Tl2Pb2S3 (C2/m), +2% biaxial strain in the (001) plane by r2SCAN+rVV10+SOC => energy difference ΔE with respect to the unstrained lattice 4.531 meV/atom, mean biaxial stress (tension positive) 1.327 GPa